Computed values

Formula  Space group  Method  Surface energy [J/m2]
PdHg (1 1 1) surface  P2₁3, cubic  r²SCAN  0.89